First-principles data

We ran r2SCAN on Ga₅Ir₆Mn in Immm, No. 71 and found that its sizes of spin moments (with spin-orbit coupling, Mn) is 3.90 μB and its sizes of spin moments (with spin-orbit coupling, Ir) is 0.11 μB.
When NpCaRbBr₆ in P3̄1c, No. 163 is calculated with r2SCAN+rVV10, the sizes of spin moments (with spin-orbit coupling, Np) is 3.64 μB and the net spin moment (with spin-orbit coupling) is 3.88 μB per formula unit.